First-principles data

crystal; symmetry; system; method; remark; result
TbZnSn2; P4/nmm, #129; -; r²SCAN; -; "near-Fermi-level density of states (DOS, window half-width ≈ 0.2 eV) 0.502 states/eV per atom; near-E_F spin polarization -24.10 %; maximum site-projected spin moment 6.030 Bohr magnetons"
NbZrCN; R3m; -; PBEsol+DMFT; -; "largest paramagnetic-state d-shell local moment at long times 0.082 Bohr magnetons; maximum equal-time d-shell moment 1.641 Bohr magnetons; effective mass enhancement 1.059"
B3P2Sb; Imm2, #44; +3.6% strain applied along the [100] axis; PBEsol; -; "strain energy E_s 15.40 meV atom⁻¹; uniaxial stress (+ tensile, − compressive) 9.977 GPa"
Zr3Pt4Sb4; I-42m, #121; -; r²SCAN; without LO-TO splitting; highest-frequency Γ mode without LO–TO splitting 232 cm^-1